Crystal	Case	Method	Remark	NQCC C_Q for Ga-71 [MHz]
amorphous In-Ga-Zn oxide (In:Ga:Zn = 3:2:1)	Ga atom (bonded to 5 O; 3.01 Å from the defect) at interstitial H (charge -1; as a hydroxyl; nearest metals In at 2.6 Å, Zn at 2.6 Å, In at 2.7 Å, Ga at 2.8 Å and Ga at 3.0 Å)	HSE06 on r²SCAN geometries	such values missed their lab check; a learned potential made the glass; it may ionize in a larger cell; metals trap two of the electrons, and in HSE06 such forms are almost never as stable as charge +1	-26.6
non-crystalline In-Ga oxide of metal composition In:Ga = 1:2	Ga atom (bonded to 5 O; 3.42 Å from the defect) at an O vacancy (charge 0; the missing O was bonded to 3 Ga; nearest metals Ga at 1.5 Å, In at 2.2 Å, Ga at 2.8 Å, Ga at 2.9 Å and Ga at 3.4 Å)	LAK on r²SCAN geometries	such values missed their lab check; a learned potential made the glass	17.8